DFT results

Task: estimate the r2SCAN+rVV10 result for RbMgRuBr6 in P312.
Answer: electron effective mass 4.30 m_0

Task: estimate the r2SCAN+rVV10 result for La2AuTe4 in P21/m.
Answer: shortest Au–Te distance 2.66 Å and shortest La–Te distance 3.19 Å

Task: estimate the r²SCAN result for Ga(SH)S in Pna21.
Answer: r2SCAN band gap without spin-orbit coupling 3.08 eV

Q: What does r²SCAN give for Y2Rh5As2 in P4/mmm?
A: The plasma energy is 3.20 eV, the √⟨v_F²⟩ is 3.74 ×10⁵ m/s, the product of electrical resistivity ρ and carrier mean free path λ is 20.9 ×10⁻¹⁶ Ω m², the plasma frequency along the direction where it is lowest is 3.06 eV, the highest plasma frequency ω_p in any direction is 3.27 eV and the ρ_0λ along the best axis is 19.1 ×10⁻¹⁶ Ω m².